Compound & Space group & System & Functional & Remark & Result \\
\hline
monoclinic InAl$_3$P$_3$As & Pm, no. 6 & - & r²SCAN & - & orientationally averaged effective hole mass (harmonic average) 0.399 m_e; isotropic shear modulus μ (Hill approximation) 44.29 GPa; Young's modulus (Voigt–Reuss–Hill average) 112.4 GPa; Poisson's ratio (Hill) 0.269; hardness (Vickers, empirical estimate) 6.687 GPa; longitudinal sound speed in the polycrystalline material 6.430 km s⁻¹ \\
(001) monoclinic Hf$_2$RuAu$_6$ surface & C2/m, no. 12 & 12.4 Å film & MVS & - & vacuum work function 4.4 eV \\
(11-20) trigonal Cs$_2$TcF$_6$ surface & P-3m1, no. 164 & 9.3 Å film & PBEsol & doubtful: the average over energy may be far from the value at the Fermi level itself, and can even change the other way & density of states within about 0.2 eV of the Fermi energy 1.833 states/eV per atom \\
triclinic Y$_7$AuO$_{12}$ & P1, no. 1 & close pair & HSE06 & - & calculated width of the largest electronic gap close to E$_F$ 3.362 eV; calculated gap between the highest occupied and lowest unoccupied levels 3.362 eV \\
WReS$_4$ & - & 2D sheet & r²SCAN & - & vacuum work function 4.2 eV \\
chalcopyrite AgAlS$_2$ & - & platinum at the aluminum position, 1 in 10 & RS-DDH & - & calculated gap between the highest occupied and lowest unoccupied levels 1.386 eV; net spin magnetisation per cell 3 μB; max. atomic spin moment m$_s$ 1.225 μB \\
NaReF6 & Fm-3m & (110) surface, 8.9 Å film & SevenNet-0 (machine-learned potential) & - & surface energy σ 0.2 J m-2 \\
InGa3AsSb3 & R3m & (11-20) surface, 10.8 Å film & r²SCAN & - & surface energy σ 0.5 J m-2 \\
(10-11) hexagonal HfV$_6$Sn$_6$ surface & P6/mmm, no. 191 & 4.1 Å film & r²SCAN+rVV10+SOC & - & density of states within about 0.2 eV of the Fermi energy 0.858 states/eV per atom \\
tetragonal Hf$_3$Ti$_4$N$_7$ & I4mm, no. 107 & zirconium at the titanium position (site 4 of 4), 12.5% Zr & r²SCAN+SOC & - & density of states within about 0.4 eV of the Fermi energy 0.384 states/eV per atom \\
tetragonal VPd$_5$As & P4/mmm, no. 123 & neutral palladium vacancy defect (12-fold site), 28-atom cell, from the pure elements & PBEsol & - & defect formation enthalpy ΔH$_f$ 2.0 eV \\
monoclinic Na$_2$ZnPH & P2$_1$/m, no. 11 & - & r²SCAN & - & formation energy per atom -0.4 eV atom⁻¹ \\
Pb7S2Se2Te3 & P-1 & (110) surface, 8.5 Å film & MACE-MPA-0 (machine-learned potential) & - & surface energy σ 0.2 J m-2 \\
β-TeI & C2/m, no. 12 & 2D sheet, 1 layer & vdW-DF3-opt1 & - & electron affinity 4.9 eV \\
monoclinic Cd$_2$HgAsI$_3$ & Pm, no. 6 & - & HSE06 & - & calculated width of the largest electronic gap close to E$_F$ 1.576 eV; calculated gap between the highest occupied and lowest unoccupied levels 1.576 eV \\
tetragonal Cs$_2$SeF$_2$Cl$_4$ & I4/mmm, no. 139 & oxygen at the chlorine position, 1 in 16 & DD-r²SCANH & doubtful & calculated width of the largest electronic gap close to E$_F$ 2.788 eV \\